Calculations on the band of the antisymmetric deformation of GeH3 bonded to Si (2 modes per cell) at the reacting site after the step GeH4(g) → GeH3* + H* (at the two atoms of one dimer (bare Si and bare Sn)) on adsorbate-free Si(001)-(2x1) (simulation cell of 2.4 nm²) with r2SCAN+rVV10 (remark: the product may have lower forms) yield an ω_harm (lowest mode of the band) of 873 1/cm and a ν̃_harm of the band's highest-wavenumber component of 878 1/cm.

Calculations on the band of the O-H stretch of weakly hydrogen-bonded OH bonded to Si (the lower in wavenumber of 2 such; 4 modes per cell) at the reacting site after the step O-SiMe3* + BCl3 → O-BCl2* + SiMe3Cl (earlier: SiMe3(NMe2) binds at O-H and loses NMe2 as HNMe2) on Q³ α-cristobalite SiO2(101) surface (4.9 SiOH nm⁻²) (simulation cell of 1.6 nm²) with r2SCAN+rVV10 (remark: such values missed their lab check in r2SCAN+rVV10; the product may have lower forms) yield an ω_harm (lowest mode of the band) of 3733 1/cm and a ν̃_harm of the band's highest-wavenumber component of 3767 1/cm.